Within WC, Cs3NbO4 (space group Imm2) is found to have an electron effective mass m* of 0.51 m₀.
Within hybrid DFT (HSE06), aluminum monoxycarbide (Al2CO) (space group I-42d) is found to have an electron effective mass m* of 0.36 m₀.
Within HISS, CuGa2AsS2 (space group I-4m2) is found to have an electron effective mass m* of 0.19 m₀.
ZrSn2C3 (space group Imm2) was studied in DFT (PBEsol), where its electron effective mass m* equals 0.33 m₀.
Within DFT (PBEsol), Co2Ir2Sb4TeSe3 (space group P1) is found to have an electron effective mass m* of 0.42 m₀.
Within DFT (PBEsol), Sc2In2AlN5 (space group C2/m) is found to have an electron effective mass m* of 0.51 m₀.
PbRuTeO6 (space group P312) was studied in HISS, where its electron effective mass m* equals 1.70 m₀.
Cu2CdSiSTe2Se (space group Cm) was studied in DFT (r2SCAN), where its electron effective mass m* equals 0.14 m₀.